DFT results

r2SCAN+rVV10 run on K2FeIO6 in Fm-3m finished: mean atomic volume = 12 A^3/atom
DFT (r2SCAN) run on Er2RhPt in P4/mmm finished: mean atomic volume = 20 A^3/atom
DFT (r2SCAN) run on EuIr2Ge2 in I4/mmm finished: maximum local magnetic moment = 6.76 μB, magnetization = 0.88 T, absolute value of the spin polarization at EF = 45 %, energy of the lowest non-ferromagnetic order relative to the ferromagnetic state = 3 meV per magnetic atom
DFT (r2SCAN) run on Ag4(AsO4)Cl in I-4 finished: high-frequency dielectric constant ε∞ (r2SCAN) = 4.87
DFT (r2SCAN) run on ScRh6Si4 in P-6m2 finished: E_f = -1.0 eV atom⁻¹
DFT (r2SCAN) run on Lu4Mn in P-3m1 finished: theoretical density = 9.46 g/cm³, E_coh = 3.99 eV atom⁻¹, density of states at the Fermi energy = 1.006 per eV per atom
DFT (PBE) run on AuUTe2 in P3m1 finished: magnetic moment per atom = 0.7 μ_B/atom
HSEsol run on Ra2SnBr3Cl3 in P21/c finished: mean atomic volume = 31 A^3/atom
hybrid DFT (HSE06) run on K2CuAlSb2 in Ibam finished: calculated band-gap energy = 0.4 eV
r2SCAN+U run on CdNiF5 in P-1 finished: theoretical density = 4.83 g/cm³
r2SCAN+U+rVV10 run on CdMnWI7 in C2/m (remark: the magnetic order is undecided) finished: maximum local magnetic moment = 4.61 μB, magnetization = 0.00 T, energy of the lowest non-ferromagnetic order relative to the ferromagnetic state = -79 meV per magnetic atom
DFT (r2SCAN) run on KFe2Se3 in Cmcm finished: bulk modulus B0 = 19 GPa